First-principles data

Crystal & System & Theory & Remark & Work function [eV] & Change in work function from the unmodified surface [eV] \\
\hline
Br-covered Pd(111) at a coverage of 1.3 Br atoms/nm², starting from the clean surface & 0.79 nm² supercell & RPBE//r²SCAN+rVV10 & its electronic state is in doubt; r2SCAN+rVV10 missed its lab check on level shifts; r2SCAN+rVV10's magnetism here may be an artefact & 5.00 & -0.03 \\